## rhombohedral InAl4PAs4 in R3m, +1% biaxial strain in the (0001) plane
HSE results
calculated min. direct gap: 1.855 eV

## rhombohedral CdIn2SiO6 in R3, +2.25% biaxial strain in the (0001) plane
r²SCAN results
calculated min. direct gap: 2.021 eV

## trigonal NaLi2AcP2 in P-3m1, -4.5% biaxial strain in the (0001) plane, other dimensions held
DFT-LDA results
calculated min. direct gap: 0.815 eV

## Al4NP2Sb in P-4m2
HSE03 results
calculated min. direct gap: 0.627 eV
Hill-averaged shear modulus GH: 49.13 GPa
aggregate Young's modulus Y (VRH): 125.3 GPa
second-order elastic constant C11: 173.2 GPa
second-order elastic constant C12: 55.09 GPa
second-order elastic constant C13: 67.95 GPa

## rhombohedral Re4S4Te3Se in R3m, -0.5% biaxial strain in the (0001) plane
HSE results
calculated min. direct gap: 1.042 eV
E(ε) − E(0): 0.716 meV per atom
average of the two in-plane principal stresses (tension taken as positive): -1.021 GPa

## BaSr2Ca2O5 in C2/m
HISS+SOC results
calculated min. direct gap: 5.249 eV

## triclinic CsRb3H4Se4 in P1, -1% uniaxial strain along [100]
MGGAC results
calculated min. direct gap: 3.936 eV

## tetragonal CsRbMgSe2 in I-4m2
optB88-vdW results
calculated min. direct gap: 1.286 eV

## tetragonal MgGa2SiP4 in I-42m, on the lattice of MgGa2SiAs4
HSE results
calculated min. direct gap: 1.882 eV

## trigonal KMgPCl6 in P312, +2.4% biaxial strain in the (10-10) plane
DFT-LDA results
calculated min. direct gap: 3.116 eV

## monoclinic AlGa2P2Sb in Cm, +2% biaxial strain in the (100) plane, other dimensions held
GW (G0W0@HSE06) results
calculated min. direct gap: 1.806 eV

## SnSiGe2 in P-4m2, -2.25% biaxial strain in the (001) plane
HSE results
calculated min. direct gap: 0.865 eV